Computed values

r2SCAN molecular dynamics predicts that the recoil ejection of Cl from the surface of H-passivated Si(110) (initially one H per top-layer Si) with HCl added at a coverage of 1.6 nm⁻² (Cl recoil perpendicular to and away from the surface, outermost site, 1 Cl–Si surface bond, cell area 1.25 nm², 0 K) (remark: not checked against measurements) has an estimated residual outward kinetic energy of Cl₂(SiH) after escape, for a recoil energy of 4.276 eV of 0.19 eV, an estimated residual outward kinetic energy of Cl₂(SiH) after escape, for a recoil energy of 4.828 eV of 0.49 eV, an estimated residual outward kinetic energy of Cl₂(SiH) after escape, for a recoil energy of 6.154 eV of 0.78 eV and an estimated residual outward kinetic energy of Cl₂(SiH) after escape, for a recoil energy of 6.565 eV of 0.81 eV.